First-principles data

compound; symmetry; case; theory; remark; electron affinity [eV]
Mo1 S3 Se3 W2; #8; atomically thin sheet, 1 layer thick; LDA; doubtful; 3.60
Ga2TeSe; R3m; sheet, 3 layers; HSE06@PBE; doubtful; 4.49